PBEsol on r2SCAN+rVV10 geometries predicts that a freestanding (001)-oriented HfO2 thin film 6 cation layers thick, cut from the ferroelectric orthorhombic Pca2_1 phase (polar c axis, 1×2 cell, 2 OH⁻ on the P+ face and 2 H⁺ on the P− face, 2 Sc_Hf + 1 V_O per 52 Å² cell, Sc in the outermost cation layer of the P− face) (remark: the same calculation in r2SCAN+rVV10 missed its lab check) has a segregation energy from the film's middle (negative if favorable) of -0.327 eV per Sc.